formula  system  functional  remark  solute segregation energy, referenced to a substitutional site in bulk Ir (negative values favour segregation) [eV]
Si at the Σ5 symmetric tilt grain boundary on the (210) plane with [001] tilt axis in fcc Ir  most favorable interstitial site, 1 solute per 0.83 nm² of boundary  r2SCAN meta-GGA  this method missed its lab check  -0.82